{"compound": "Mn segregated at the Σ7 (21-30)[0001] symmetric tilt grain boundary in hcp Ru", "system": "lowest-energy site, one solute atom per 0.61 nm²", "method": "DFT (r2SCAN)", "shortest Mn-Ru distance from the solute [Å]": 2.66, "Bader charge of the Mn solute [e]": 0.82, "Hirshfeld magnetic moment of the Mn solute [μB]": 3.91, "Voronoi volume of the Mn solute [Å³]": 17.0}